Task: estimate the r2SCAN+rVV10 result for a film of Co2Si (100) on cubic CuI (110) (remark: this method failed a lab check: work of separation).
Answer: work of separation 1.61 J/m²

Q: What does r2SCAN+rVV10 give for Sc (0001)/KMgF3 (110) (cubic perovskite type) (remark: this method failed a lab check: a work of adhesion's change between two substrates)?
A: The work of separation is 1.04 J/m², the work of adhesion (at most twice the metal's surface energy) is 1.04 J/m² and the contact angle is 108 degrees.